Simulation summary

## Mn2ZrSe6 (P-3m1)
r2SCAN+rVV10 results
shear elastic modulus: 23 GPa
Young's modulus E: 56 GPa

## Ti6SiN4 (Cmcm)
r2SCAN results
shear elastic modulus: 133 GPa
Young's modulus E: 333 GPa

## magnesium hafnium boride (MgHfB4) (P6/mmm)
r2SCAN results
shear elastic modulus: 154 GPa
Young's modulus E: 363 GPa

## LaPd2Ga3 (P6/mmm)
PBEsol results
shear elastic modulus: 52 GPa
Young's modulus E: 136 GPa

## IrO3 (R-3c)
PBEsol results
shear elastic modulus: 95 GPa
Young's modulus E: 226 GPa

## TiTa3 intermetallic (Fm-3m)
r2SCAN results
shear elastic modulus: 44 GPa
Young's modulus E: 122 GPa

## InTeS (P21/c)
r2SCAN+rVV10 results
shear elastic modulus: 16 GPa
Young's modulus E: 42 GPa

## rhodium bismuth antimonide (Rh2BiSb) (P-6m2)
r2SCAN+rVV10 results
shear elastic modulus: 53 GPa
Young's modulus E: 143 GPa

## KLuMnWO6 (P21)
r2SCAN+U results
shear elastic modulus: 47 GPa
Young's modulus E: 119 GPa

## SmPdIn intermetallic (P-62m)
r2SCAN results
shear elastic modulus: 24 GPa
Young's modulus E: 67 GPa

## Zn3SeS2 (Cc)
r2SCAN+rVV10 results
shear elastic modulus: 33 GPa
Young's modulus E: 87 GPa

## potassium tungstate (K2WO4) (I4/mmm)
r2SCAN results
shear elastic modulus: 51 GPa
Young's modulus E: 129 GPa

## yttrium copper sulfide (YCu3S3) (R-3)
r2SCAN results
shear elastic modulus: 38 GPa
Young's modulus E: 100 GPa

## Zn2SiS4 (I-42m)
r2SCAN+rVV10 results
shear elastic modulus: 29 GPa
Young's modulus E: 74 GPa

## strontium ruthenium antimonide (SrRu2Sb2) (I4/mmm)
r2SCAN+rVV10 results
shear elastic modulus: 50 GPa
Young's modulus E: 127 GPa

## CdZnTeSe (R3m)
r2SCAN+rVV10 results
shear elastic modulus: 18 GPa
Young's modulus E: 49 GPa

## NbIrTe4 (P2/m)
r2SCAN+rVV10 results
shear elastic modulus: 13 GPa
Young's modulus E: 35 GPa

## Fe2GaO2(BO3) (Pbam)
r2SCAN+U results
shear elastic modulus: 60 GPa
Young's modulus E: 161 GPa

## SmNiIn intermetallic (P-62m)
r2SCAN results
shear elastic modulus: 31 GPa
Young's modulus E: 83 GPa

## titanium aluminum oxide (Ti3Al2O) (P4132)
r2SCAN results
shear elastic modulus: 112 GPa
Young's modulus E: 271 GPa

## Th2Rh2Hg intermetallic (P4/mbm)
r2SCAN results
shear elastic modulus: 34 GPa
Young's modulus E: 94 GPa

## SrCuZn(PO4)2 (P-1)
r2SCAN results
shear elastic modulus: 46 GPa
Young's modulus E: 119 GPa

## KCuSn3 intermetallic (I4mm), non-spin-polarized
r2SCAN+rVV10 results
shear elastic modulus: 18.5 GPa
Young's modulus E: 49.2 GPa

## tantalum molybdenum oxide (TaMoO5) (C2/c)
r2SCAN results
shear elastic modulus: 94 GPa
Young's modulus E: 246 GPa

## Tl3NbSe4 (I-43m)
r2SCAN results
shear elastic modulus: 7 GPa
Young's modulus E: 18 GPa

## Fe4Pt5Zn intermetallic (P4/mmm)
r2SCAN results
shear elastic modulus: 84 GPa
Young's modulus E: 224 GPa

## La2Zn5Al intermetallic (Amm2)
r2SCAN results
shear elastic modulus: 42 GPa
Young's modulus E: 105 GPa

## aluminum monosulfide (AlS) (R3m)
r2SCAN+D4 results
shear elastic modulus: 21 GPa
Young's modulus E: 51 GPa

## nickel gallate (NiGa2O4) (Imma)
r2SCAN+U+rVV10 results
shear elastic modulus: 93 GPa
Young's modulus E: 245 GPa

## titanium tantalum nitride (Ti3TaN4) (Pm-3m)
r2SCAN results
shear elastic modulus: 195 GPa
Young's modulus E: 485 GPa

## NdPt3B (P4mm)
r2SCAN results
shear elastic modulus: 66 GPa
Young's modulus E: 177 GPa

## BaBe3O4 (P-62c)
r2SCAN results
shear elastic modulus: 82 GPa
Young's modulus E: 207 GPa